{"compound": "hydroxyl-terminated m-HfO2 (-111), 2.3 terminal plus 2.3 bridging OH per nm², at a HCl coverage of 3.1 per nm²", "system": "1.31 nm² cell", "method": "r²SCAN+rVV10", "remark": "a rebuilt layer, which a real surface needn't reach; from a provisional projection", "mean ICOHP per H–O bond, added H with 1 O neighbours [eV]": -8.91, "mean H-O bond order (ICOBI) for added H bonded to 1 O": 0.73}
{"compound": "initially bare anatase TiO2(101), after adsorbing 1.7 HBr per nm²", "system": "1.16 nm² cell", "method": "r²SCAN+rVV10", "remark": "from a provisional projection", "mean ICOHP per H–O bond, added H with 1 O neighbours [eV]": -9.14, "mean H-O bond order (ICOBI) for added H bonded to 1 O": 0.75}